{"formula": "Fe3Co2Ni", "sg": "P3m1", "case": "(11-20) surface, 4.9 Å film", "xc": "HSE", "remark": "not the ground state", "calculated band gap [eV]": 0.0}
{"formula": "Cu2FeSiSe4", "sg": "Fmm2", "case": "neutral vacancy on the Si sublattice, 32-atom supercell", "xc": "r²SCAN", "remark": "doubtful: the moment doesn't fit the electron count, so bands are partly filled on this k-mesh", "total spin moment per cell [μB]": 0.667, "highest spin moment of any atom [μB]": 3.549}
{"formula": "(11-20)-oriented Ti3MoAl2 surface", "sg": "P-3m1", "case": "film 8.9 angstroms in thickness", "xc": "MACE-MPA-0 (machine-learned potential)", "specific surface energy [J/m2]": 1.8}
{"formula": "Ru4NiAl5", "sg": "C2/m", "xc": "r²SCAN", "V/N [Å³ per atom]": 13}
{"formula": "L12 Ag3In", "case": "Li replacing In, 1 out of 8", "xc": "r²SCAN", "remark": "doubtful", "substitutional energy [eV]": -0.6}
{"formula": "YZn2Ga2", "sg": "P4/nmm", "xc": "GGA-PBEsol", "V/N [Å³ per atom]": 18}
{"formula": "ZrICl", "sg": "C2/m", "case": "isolated sheet, 1L nanosheet", "xc": "r2SCAN+D3(BJ)", "ionisation energy [eV]": 4.3}
{"formula": "Hf3Rh2NiInAl2", "sg": "Cm", "case": "neutral vacancy on the Al sublattice, 27-atom supercell", "xc": "r²SCAN", "DOS within ~0.4 eV of EF [states/eV per atom]": 0.493}